Simulation summary

formula, system, theory, remark, result
"Al,F-codoped t-ZrO₂ (P42/nmc) with 12.5% Al on the cation sublattice and 6.25% F on the anion sublattice", "0 GPa, Zr₂₈Al₄O₆₀F₄ quasirandom supercell, single configuration", r2SCAN+rVV10, -, cell volume normalized per cation site 33.29 Å3
interstitial H in amorphous InGaZnO4 of low density (4.75 g/cm³), 168-atom sample no. 6, r2SCAN + transition-state theory, "a learned potential made the glass; the activation energy is too high, to judge by measurements", "activation energy of the defect's diffusivity at charge +1, 100 to 400 °C 1.43 eV; common logarithm of the pre-exponential diffusion constant D₀ in cm² s⁻¹, charge state +1, 100 to 400 °C -1.6"